* amorphous In-Ga oxide (In:Ga = 1:5), Ga atom (bonded to 4 O; to 5 O without the defect; 3.75 Å from the defect) at interstitial H (charge -1; as a hydroxyl; nearest metals Ga at 2.2 Å, Ga at 2.3 Å, In at 2.7 Å, Ga at 3.3 Å and Ga at 3.6 Å): LAK on r2SCAN geometries (remark: such values missed their lab check; a learned potential made the glass; the structure isn't a minimum in HSE06; it may ionize in a larger cell; metals trap two of the electrons, and in HSE06 such forms are almost never as stable as charge +1) ⁷¹Ga C_Q 19.5 MHz
* amorphous Ga-Zn oxide (Ga:Zn = 1:2), Ga atom (bonded to 4 O; 3.59 Å from the defect) at an O vacancy holding two H (charge 0; as two H on metals; the missing O was bonded to 4 Zn; nearest metals Zn at 1.6 Å, Zn at 1.8 Å, Zn at 2.3 Å, Zn at 2.6 Å and Zn at 3.4 Å): HSE06 on r2SCAN geometries (remark: such values missed their lab check; a learned potential made the glass; the sign means little, as η is near 1) ⁷¹Ga C_Q 8.4 MHz
* amorphous Ga-Zn oxide (Ga:Zn = 5:1), Ga atom (bonded to 4 O at 1.80 to 1.90 Å), defect-free, quenched sample 7: HSE06 on r2SCAN geometries (remark: such values missed their lab check; a learned potential made the glass) ⁷¹Ga C_Q 16.2 MHz
* amorphous oxide of In and Ga in the atomic ratio 1:2, Ga atom (bonded to 4 O; to 5 O without the defect; 3.11 Å from the defect) at interstitial H (charge -1; as a hydroxyl; nearest metals Ga at 2.4 Å, In at 2.6 Å, Ga at 2.7 Å, Ga at 2.8 Å and Ga at 3.1 Å): HSE06 on r2SCAN geometries (remark: such values missed their lab check; a learned potential made the glass; metals trap two of the electrons, and in HSE06 such forms are almost never as stable as charge +1; includes a lasting rearrangement of the glass) ⁷¹Ga C_Q 16.2 MHz